Simulation summary

When Pca2₁ Hf₀.₅Zr₀.₅O₂ ((101)-oriented film, ε = -2% (biaxial), one Hf₁₆Zr₁₆O₆₄ special quasirandom structure, monodomain, x1 along the long cell axis, x3 along P referenced to fluorite) is calculated with r2SCAN+rVV10 (remark: not checked against measurements), the elastic constant C44 is 100 GPa, the elastic constant C55 is 104 GPa and the elastic constant C66 is 147 GPa.
We ran r2SCAN+rVV10 on cerium-doped HfO₂ in the polar Pca2_1 phase, Ce on 12.5% of cation sites ((111)-oriented film, ε = -2% (biaxial), one Hf₂₈Ce₄O₆₄ special quasirandom structure, monodomain, x1 along the long cell axis, x3 along P referenced to fluorite) (remark: not checked against measurements) and found that its elastic constant C44 is 93 GPa, its elastic constant C55 is 94 GPa and its elastic constant C66 is 132 GPa.